crystal, case, theory, remark, result
step H₂* + Cl* → HCl* + H* on Ni/Si-terminated NiSi(111) at a pre-existing Cl coverage of 6.9 per nm², surface cell area 1.16 nm², harmonic transition-state theory on r²SCAN+rVV10//rev-vdW-DF2, "the same calculation in rev-vdW-DF2 missed its lab check on clean surfaces' barriers; the layer rearranges into a higher form than its reference, and a lower one may exist", "log10 of the site-normalized forward rate constant in s⁻¹ at unit coverages, 200 °C 0.3; log10 of the site-normalized forward rate constant in s⁻¹ at unit coverages, 300 °C 1.9; log10 of the site-normalized forward rate constant in s⁻¹ at unit coverages, 400 °C 3.0; log₁₀(k_−1/s⁻¹), reverse step, per site with θ = 1 for each reacting adsorbate, T = 300 °C 8.2"
reaction Ru(C2H5)Cp(CO)2* → Ru(CH3CH)Cp(CO)2* + H* on Ru(10-15) precovered with 11.8 H per nm², surface cell area 1.69 nm², harmonic transition-state theory on r²SCAN+rVV10//rev-vdW-DF2, "the same calculation in rev-vdW-DF2 missed its lab check on clean surfaces' barriers; may be too fast, as any rise to the separated fragments isn't counted", base-10 logarithm of the forward reaction rate constant in s⁻¹ at 200 °C 13.0; base-10 logarithm of the forward reaction rate constant in s⁻¹ at 300 °C 13.1; base-10 logarithm of the forward reaction rate constant in s⁻¹ at 400 °C 13.1; decadic logarithm of the reactive sticking coefficient at 300 °C in the absence of blocking by the layer 0.0
the reaction CoCl2* → CoCl* + Cl* on Co/Si-terminated CoSi(100) precovered with 8.5 Cl per nm², 1.17 nm² cell, harmonic transition-state theory on rev-vdW-DF2, "this method missed its lab check on clean surfaces' barriers; the surface itself rearranges; the layer rearranges into a higher form than its reference, and a lower one may exist; an adsorbed state may be short-lived; the barrier may be too high, as the path starts above the reactants' lowest state; only an estimate, as no saddle converged", base-10 logarithm of the forward reaction rate constant in s⁻¹ at 200 °C 1.9; base-10 logarithm of the forward reaction rate constant in s⁻¹ at 300 °C 3.7; base-10 logarithm of the forward reaction rate constant in s⁻¹ at 400 °C 5.0
reaction Al(C2H5)2(Cp)* → Al(C2H5)2* + (Cp)* on Al-terminated θ-CuAl2(001), -, harmonic transition-state theory on optB88-vdW//rev-vdW-DF2, "the same calculation in rev-vdW-DF2 missed its lab check on barriers; an adsorbate's ring lies on the surface, and has nearly left its metal", base-10 logarithm of the forward reaction rate constant in s⁻¹ at 200 °C 11.4; base-10 logarithm of the forward reaction rate constant in s⁻¹ at 300 °C 11.8; base-10 logarithm of the forward reaction rate constant in s⁻¹ at 400 °C 12.0
*OC(O)CC(O)O → *OC(O)CCO + *O over Ir(100), -, harmonic transition-state theory on rev-vdW-DF2, this method missed its lab check on barriers; the saddle has no imaginary mode on a rigid slab, "base-10 logarithm of the forward reaction rate constant in s⁻¹ at 200 °C 5.9; base-10 logarithm of the forward reaction rate constant in s⁻¹ at 300 °C 7.3; base-10 logarithm of the forward reaction rate constant in s⁻¹ at 400 °C 8.3; log₁₀(k_−1/s⁻¹), reverse step, per site with θ = 1 for each reacting adsorbate, T = 300 °C 9.6"
surface reaction NH₃* + I* → NH₂* + HI* on D0₂₃-structured ZrAl₃(110) terminated by Al, -, harmonic transition-state theory on rev-vdW-DF2, this method missed its lab check on barriers, "log10 of the site-normalized forward rate constant in s⁻¹ at unit coverages, 200 °C -6.6; log10 of the site-normalized forward rate constant in s⁻¹ at unit coverages, 300 °C -3.4; log10 of the site-normalized forward rate constant in s⁻¹ at unit coverages, 400 °C -1.1; log₁₀(k_−1/s⁻¹), reverse step, per site with θ = 1 for each reacting adsorbate, T = 300 °C 4.6"
the reaction Mo(PhEt)2* → Mo(PhEt)* + PhEt* on Mo(110) precovered with 9.1 H per nm², "1.75 nm² cell, PhEt: ethylbenzene", harmonic transition-state theory on r²SCAN+rVV10//rev-vdW-DF2, "the same calculation in rev-vdW-DF2 missed its lab check on clean surfaces' barriers; the path may rise further; only an estimate, as no saddle converged; may be too fast, as any rise to the separated fragments isn't counted", base-10 logarithm of the forward reaction rate constant in s⁻¹ at 200 °C 1.1; base-10 logarithm of the forward reaction rate constant in s⁻¹ at 300 °C 3.2; base-10 logarithm of the forward reaction rate constant in s⁻¹ at 400 °C 4.6
splitting of H₂* into 2 H* on Si-terminated Mo₃Si(110) with Cl precoverage of 8.9 per nm², surface cell area 1.35 nm², harmonic transition-state theory on r²SCAN+rVV10//rev-vdW-DF2, the same calculation in rev-vdW-DF2 missed its lab check on clean surfaces' barriers; the saddle has no imaginary mode on a rigid slab; the saddle is mainly another motion than the bond's breaking, "base-10 logarithm of the forward reaction rate constant in s⁻¹ at 200 °C 4.7; base-10 logarithm of the forward reaction rate constant in s⁻¹ at 300 °C 5.5; base-10 logarithm of the forward reaction rate constant in s⁻¹ at 400 °C 6.0; log₁₀(k_−1/s⁻¹), reverse step, per site with θ = 1 for each reacting adsorbate, T = 300 °C 2.5; decadic logarithm of the reactive sticking coefficient at 300 °C in the absence of blocking by the layer -6.0"
elementary step MoF₆(ads) + Si(ads) → MoF₅(ads) + SiF(ads) on tetragonal MoSi₂(110) (Mo/Si termination), -, harmonic transition-state theory on optB88-vdW//rev-vdW-DF2, "the same calculation in rev-vdW-DF2 missed its lab check on barriers; a lower path, on which other bonds change too, may exist; the barrier may be too low, as DFT didn't follow the whole path", "log10 of the site-normalized forward rate constant in s⁻¹ at unit coverages, 200 °C 5.4; log10 of the site-normalized forward rate constant in s⁻¹ at unit coverages, 300 °C 6.8; log10 of the site-normalized forward rate constant in s⁻¹ at unit coverages, 400 °C 7.7; log₁₀(k_−1/s⁻¹), reverse step, per site with θ = 1 for each reacting adsorbate, T = 300 °C -7.9"
reaction Rh(CH2CHCH2)3* + O* → Rh(CH2CHCH2)2* + CH2CHCH2O* on Rh(111) precovered with 5.7 CO per nm², surface cell area 1.57 nm², harmonic transition-state theory on rev-vdW-DF2, "this method missed its lab check on clean surfaces' barriers; an adsorbed state may be short-lived; the barrier may be too low, as DFT didn't follow the whole path; DFT didn't follow the whole path", "log10 of the site-normalized forward rate constant in s⁻¹ at unit coverages, 200 °C -2.9; log10 of the site-normalized forward rate constant in s⁻¹ at unit coverages, 300 °C -0.1; log10 of the site-normalized forward rate constant in s⁻¹ at unit coverages, 400 °C 1.9"
HBr* → Br* + H* on Al-terminated Al₃Ti(110) with 8.6 Br/nm² preadsorbed, surface cell area 1.4 nm², harmonic transition-state theory on RPBE//rev-vdW-DF2, the surface itself rearranges; the layer rearranges into a lower form than its reference; the layer has a lower arrangement that the search missed; counts from the reactant's rearranged layer; may include a further rebuilding of the surface, base-10 logarithm of the forward reaction rate constant in s⁻¹ at 200 °C -4.3; base-10 logarithm of the forward reaction rate constant in s⁻¹ at 300 °C -1.6; base-10 logarithm of the forward reaction rate constant in s⁻¹ at 400 °C 0.3
reaction Ni(CH2CHCH2)(Cp)* → Ni(Cp)* + CH2CHCH2* on Ni-terminated δ-Ni2Si(100) (axes b < a < c) precovered with 3.8 Cl per nm², surface cell area 1.05 nm², harmonic transition-state theory on rev-vdW-DF2, "this method missed its lab check on clean surfaces' barriers; the layer rearranges into a higher form than its reference, and a lower one may exist; the barrier may be too high, as the path starts above the reactants' lowest state; may be too fast, as any rise to the separated fragments isn't counted", base-10 logarithm of the forward reaction rate constant in s⁻¹ at 200 °C 8.1; base-10 logarithm of the forward reaction rate constant in s⁻¹ at 300 °C 9.1; base-10 logarithm of the forward reaction rate constant in s⁻¹ at 400 °C 9.7
reaction Si3H8* → SiH3SiHSiH3* + H* on Si-terminated MnP-type RhSi(011) (axes b < a < c) precovered with 4.4 CH2CHCH2 per nm², surface cell area 1.58 nm², harmonic transition-state theory on rev-vdW-DF2, "this method missed its lab check on clean surfaces' barriers; the saddle has no imaginary mode on a rigid slab; the barrier may be too low, as DFT didn't follow the whole path", base-10 logarithm of the forward reaction rate constant in s⁻¹ at 200 °C -1.2; base-10 logarithm of the forward reaction rate constant in s⁻¹ at 300 °C 1.0; base-10 logarithm of the forward reaction rate constant in s⁻¹ at 400 °C 2.6; decadic logarithm of the reactive sticking coefficient at 300 °C in the absence of blocking by the layer -12.0
surface reaction CCHCHC_ads → CHCHC_ads + C_ads over Pt(111), -, harmonic transition-state theory on rev-vdW-DF2, this method missed its lab check on barriers, "base-10 logarithm of the forward reaction rate constant in s⁻¹ at 200 °C -5.7; base-10 logarithm of the forward reaction rate constant in s⁻¹ at 300 °C -2.4; base-10 logarithm of the forward reaction rate constant in s⁻¹ at 400 °C 0.0; log₁₀(k_−1/s⁻¹), reverse step, per site with θ = 1 for each reacting adsorbate, T = 300 °C 1.4"
reaction TaH(Cp)* → TaH* + (Cp)* on N-terminated ε-TaN(10-11), -, harmonic transition-state theory on optB88-vdW//rev-vdW-DF2, "the same calculation in rev-vdW-DF2 missed its lab check on barriers; a much lower path may exist; only an estimate, as no saddle converged", "base-10 logarithm of the forward reaction rate constant in s⁻¹ at 200 °C -9.1; base-10 logarithm of the forward reaction rate constant in s⁻¹ at 300 °C -5.2; base-10 logarithm of the forward reaction rate constant in s⁻¹ at 400 °C -2.5; log₁₀(k_−1/s⁻¹), reverse step, per site with θ = 1 for each reacting adsorbate, T = 300 °C 4.9"
reaction AlH3(N(CH3)3)* → AlH2(N(CH3)3)* + H* on Al-terminated RuAl(100) precovered with 13.0 F per nm², surface cell area 1.07 nm², harmonic transition-state theory on optB88-vdW//rev-vdW-DF2, "the same calculation in rev-vdW-DF2 missed its lab check on clean surfaces' barriers; the layer rearranges into a higher form than its reference, and a lower one may exist; an adsorbed state may be short-lived; the surface itself rearranges; no saddle, as the path falls straight to the products; may be too fast, as any rise to the separated fragments isn't counted", base-10 logarithm of the forward reaction rate constant in s⁻¹ at 200 °C 12.8; base-10 logarithm of the forward reaction rate constant in s⁻¹ at 300 °C 12.7; base-10 logarithm of the forward reaction rate constant in s⁻¹ at 400 °C 12.6